First-principles data

1. AlF3(11−20) (rhombohedral trifluoride structure)/Rh(001) interface: r2SCAN+rVV10 interfacial separation 1.93 Å
2. CeO2(111) on MoSe2(0001): r2SCAN+rVV10 interfacial work of separation 0.369 J/m2, shortest distance across the interface 3.08 Å, dipole potential step across the interface 0.0269 eV